Simulation summary

crystal	symmetry	method	result
triclinic PuMg2RbCl8	P-1, #2	r²SCAN+rVV10	local magnetic moment on Pu 4.70 Bohr magnetons
CaCo2Mn4O12	P1	r²SCAN+U+rVV10	formation energy -1.82 eV per atom
orthorhombic Pt2IrMg	Cmmm, #65	r²SCAN	ρλ figure of merit along the worst transport axis 9.04 ×10⁻¹⁶ Ω m²
orthorhombic Ga3Ca2Ge	Pmm2, #25	r²SCAN	ρλ figure of merit along the worst transport axis 31.3 ×10⁻¹⁶ Ω m²